DFT results

Calculations on a neutral vacant oxygen site in InGaO$_3$ (space group R$\bar{3}$) (40-atom cell, from the pure elements) with PBE yield a defect formation energy of 3.6 eV.
Calculations on a neutral vacant nitrogen site in ZrN (space group P6$_3$/mmc) (under +1.5% of biaxial strain in the (0001) plane, 36-atom cell, Zr-rich) with PET-OMat-S (machine-learned potential) yield a defect formation energy of -0.2 eV.
Calculations on a neutral Mo vacancy in TaWMoN3 (space group R3) (24-atom cell, from the pure elements) with PBEsol yield a defect formation energy of -1.0 eV.
With rev-vdW-DF2, we obtain for a neutral titanium interstitial in ordered Zr$_{0.5}$Ti$_{0.5}$Se$_2$ (space group P2/m) (24-atom cell, from the pure elements) (remark: doubtful: it includes the strain energy of another functional's geometry) a defect formation energy of -1.6 eV.
Calculations on a neutral Au vacancy (site 2 of 2) in Au2SnS3 (space group Cc) (36-atom cell, from the pure elements) with r²SCAN yield a defect formation energy of 1.1 eV.
With PBE, we obtain for neutral antisite cadmium on the sulfur sublattice (site 4 of 4) in CdZn$_5$S$_4$Se$_2$ (space group P3m1) (36-atom cell, from the pure elements) a defect formation energy of 4.4 eV.
With PET-OMat-S (machine-learned potential), we obtain for a neutral Ga-on-Ir antisite in CsCl-type IrGa (space group Pm-3m) (32-atom cell, Ir-rich) a defect formation energy of 2.6 eV.
Calculations on a neutral vacant bismuth site in KBi$_2$ (space group Fd$\bar{3}$m) (24-atom cell, Bi-rich) with PBEsol (remark: doubtful: the k-mesh, or the interpolation on it, may be too coarse) yield a defect formation energy of 1.0 eV.
With MACE-MPA-0 (machine-learned potential), we obtain for a neutral vacant silicon site in Ni$_3$RuSi$_8$ (space group Pm$\bar{3}$m) (24-atom cell, from the pure elements) a defect formation energy of 1.3 eV.
With PET-MAD-S 1.6 (machine-learned potential), we obtain for a neutral vacant aluminum site in ordered In$_{0.5}$Al$_{0.5}$As$_{0.5}$Sb$_{0.5}$ (space group R3m) (28-atom cell, from the pure elements) a defect formation energy of 1.0 eV.
With MACE-MPA-0+D3(BJ) (machine-learned potential), we obtain for a neutral vacant aluminum site in MgInAlO$_4$ (space group R3m) (28-atom cell, from the pure elements) a defect formation energy of 11.3 eV.
Calculations on a neutral vacant arsenic site (next to 4 Al) in ordered Ga$_{0.5}$Al$_{0.5}$As$_{0.75}$Sb$_{0.25}$ (space group R3m) (32-atom cell, from the pure elements) with WC (remark: doubtful: it includes the strain energy of another functional's geometry) yield a defect formation energy of 3.5 eV.
With PBE+D3, we obtain for neutral antisite antimony on the lithium sublattice (next to 3 In, 6 Li, 4 Na and 1 Sb) in Na$_2$Li$_4$InSb (space group R$\bar{3}$m) (32-atom cell, from the pure elements) (remark: doubtful: it includes the strain energy of another functional's geometry) a defect formation energy of -0.3 eV.
Calculations on a neutral vacant selenium site (next to 1 Ga and 3 In) in ScInGa$_2$Se$_6$ (space group P$\bar{3}$m1) (40-atom cell, from the pure elements) with PBE yield a defect formation energy of 0.8 eV.
With r²SCAN, we obtain for a neutral indium interstitial in Nb$_2$InC MAX phase (space group P6$_3$/mmc) (32-atom cell, from the pure elements) (remark: doubtful: it includes the strain energy of another functional's geometry) a defect formation energy of 6.1 eV.
Calculations on a neutral vacant zinc site (3-fold site) in Zn$_2$PBr (space group R3m) (28-atom cell, from the pure elements) with PBE+D3 yield a defect formation energy of 2.4 eV.
With r²SCAN+rVV10, we obtain for neutral nitrogen in an interstitial position in epsilon-HfH$_2$ (space group I4/mmm) (24-atom cell, H-rich) (remark: doubtful: it includes the strain energy of another functional's geometry) a defect formation energy of -0.4 eV.
With PET-MAD-S 1.6 (machine-learned potential), we obtain for a neutral vacant germanium site (next to 3 Ge and 1 Sn) in ordered Sn$_{0.5}$Ge$_{0.5}$ (space group P3m1) (32-atom cell, Sn-rich) a defect formation energy of 1.0 eV.
With vdW-DF-cx, we obtain for a neutral vacant nitrogen site (site 2 of 2) in Hf$_4$N$_3$ (space group I4/mmm) (35-atom cell, Hf-rich) (remark: doubtful: it includes the strain energy of another functional's geometry) a defect formation energy of 0.2 eV.
Calculations on a neutral vacant nitrogen site (site 4 of 6) in ordered Ga$_{0.5}$Al$_{0.5}$N (space group Cm) (36-atom cell, from the pure elements) with r²SCAN+D3(BJ)-ATM (remark: doubtful: it includes the strain energy of another functional's geometry) yield a defect formation energy of 6.6 eV.
Calculations on a neutral vacant aluminum site (site 3 of 3) in ScAl$_3$O$_6$ (space group R3) (40-atom cell, from the pure elements) with PBEsol yield a defect formation energy of 11.9 eV.
With PET-OMat-S+D3(BJ) (machine-learned potential), we obtain for a neutral Te interstitial in Mo2Se3Te (space group P3m1) (24-atom cell, from the pure elements) a defect formation energy of 3.4 eV.
With PBEsol, we obtain for a neutral Sb vacancy (6-fold site) in a sheet of Sb2Se3 (30-atom cell, Sb-rich) a defect formation energy of 2.6 eV.
With PBE, we obtain for a neutral P vacancy in NiMoP2 (space group P63/mmc) (32-atom cell, from the pure elements) a defect formation energy of 2.1 eV.